According to r2SCAN on r2SCAN+rVV10 geometries, a surface Zn atom (bonded to 3 S, and to Cl of the adsorbate; 2.1 Å below the adsorbate-free surface's top heavy atom) beside reacted HfCl4 (turned into Cl4H2HfS (with H2S from the slab, on S and Zn)) on cubic (zinc-blende) ZnS(110) with a 1:1 H2S:top-layer Zn ratio, one third of the H2S split to SH + H (adsorbate coverage of 0.82 per nm²) (remark: the surface is metastable, as it has a lower form; other products may be lower) has an initial-state Bader charge of Zn (no core hole) of 0.97 e and a final-state Bader charge of Zn, including the core-hole charge of 1.46 e. According to optB88-vdW//rev-vdW-DF2, PFO* → PF* + O* on Pt(111) (remark: the same calculation in rev-vdW-DF2 missed its lab check) has an E_a from the adsorbed reactant of 1.97 eV. According to transition-state theory on PBE0-D3(BJ) on r2SCAN+rVV10 geometries, one N2 molecule in Na2Si2O5 (amorphous) (remark: not checked against measurements; a learned potential made the glass; uncertain by an order of magnitude or more; a real film may be far more permeable; in some cells a lower path may be missing, or what the saddle joins is unconfirmed, or the barrier is only a lower bound for its path, or one of the path's saddles is unconfirmed, so the barrier may be too low) has a lg P at 25 °C (permeability P in mol/(m·s·Pa), dilute permeant, median over 5 cells) of -42.2, a lg P at 200 °C (permeability P in mol/(m·s·Pa), dilute permeant, median over 5 cells) of -32.2 and a lg P at 400 °C (permeability P in mol/(m·s·Pa), dilute permeant, median over 5 cells) of -27.1. According to LAK on r2SCAN geometries, an In atom (bonded to 5 O; 2.92 Å from the defect) at two interstitial H from a split H2 (charge 0; as one H on metal and a hydroxyl; the metals nearest to either H are Zn at 1.7 Å, Zn at 2.0 Å, In at 2.5 Å, In at 2.6 Å and In at 2.6 Å) in amorphous In-Ga-Zn oxide (In:Ga:Zn = 5:1:3) (remark: such values missed their lab check, which had only other elements; a learned potential made the glass) has a C_Q(¹¹⁵In) of -228 MHz. According to HSE06, Mn on B's site in BN (F-43m) (charge +1, spin 1/2, about D2d symmetry, nucleus: B with 4 N at 1.56 Å, 5.12 Å from the atom with the most spin, mean of 4 alike) (remark: in a test radical the isotropic part was over 25% off the all-electron value) has an isotropic ¹¹B hyperfine coupling constant of 0.42 MHz and an axial part b of the boron-11 hyperfine tensor (where A∥ = a + 2b) of 0.17 MHz. At the ωB97M-V//r2SCAN+rVV10 level, the etch reaction BaF2(s) + CO(g) → BaF2(CO)(g) of bulk solid BaF2 (Fm-3m) (remark: only r2SCAN+rVV10 has a lab check's verdict) shows a net reaction energy per atom removed of 3.93 eV. At the r2SCAN on r2SCAN+rVV10 geometries level, a surface Mo atom (bonded to 10 Mo, and to Ti of the adsorbate; level with the adsorbate-free surface's top heavy atom; one of 2 alike) beside the adsorbed product of the step Ti(NMe2)3* → Ti(NMe2)2* + NMe2* (earlier: Ti(NMe2)4 dissociates at its bond to NMe2) on clean Mo(110) (adsorbate coverage of 0.89 per nm²) (remark: the product may have lower forms) shows an initial-state Bader charge of Mo (no core hole) of -0.28 e and a final-state Bader charge of Mo, including the core-hole charge of -0.73 e. At the binary-encounter-Bethe (BEB) theory on G0W0 levels//ωB97X-D3(BJ) level, gaseous BBr3(CO) (name: tribromo(carbonyl)boron) (remark: not checked against measurements) shows a total EI cross section (12 eV) of 0.988 Å², a total EI cross section (15 eV) of 3.65 Å², a total EI cross section (20 eV) of 7.77 Å², a total EI cross section (30 eV) of 13.1 Å², a total EI cross section (50 eV) of 16.9 Å² and a total EI cross section (70 eV) of 17.4 Å². According to PBEsol on HSE06 geometries, the Ti_Mg–B_Mg complex in periclase (MgO) (charge +1, spin 1, about C1 symmetry, nucleus: O with 5 Mg at 2.08 to 2.12 Å and 1 Ti at 2.18 Å, 2.18 Å from the atom with the most spin) has an isotropic ¹⁷O hyperfine constant A_iso of -2.55 MHz, an anisotropic ¹⁷O hyperfine coupling constant b (A∥ = a + 2b) of -2.60 MHz, a ¹⁷O C_Q of 0.66 MHz and a local spin population from Voronoi analysis of 0.043 electrons. At the HSE06 level, a Ga vacancy with added 2 H near the interface of amorphous Al2O3 on amorphous InGaZnO4 (2.2 Å into the amorphous InGaZnO4 from interface 1) (remark: one site in one model; a metastable level; the glass itself may hold the carrier; includes a wider rearrangement of the stack; this method missed its lab check) shows an E(+2/+1) − E_V, with E_V of amorphous InGaZnO4 of 0.68 eV and an E(+1/0) − E_V, with E_V of amorphous InGaZnO4 of 2.11 eV. According to rev-vdW-DF2, a single In adatom on Si(100)-(2×1), with one Cl on each dimer atom (remark: the same calculation in r2SCAN+rVV10 missed its lab check on metal adatoms) has a ΔE_ads from the free atom (negative = exothermic) of -1.742 eV. According to rev-vdW-DF2, the band of the Zr-O stretch of O bonded to Hf and Zr (mixed with the antisymmetric Zr-O stretch of O bonded to Hf and three Zr; one mode per cell) at the reacting site after the step O-HfCl3* + H2O → O-HfCl2(OH)* + HCl (earlier: HfCl4 binds at O-H and loses Cl as HCl) on hydroxylated (-111) surface of monoclinic ZrO2 with 4.5 bridging OH groups per nm² (1.3 nm² supercell) (remark: the product may have lower forms) has a bond length averaged over the stretching bonds of 2.000 Å.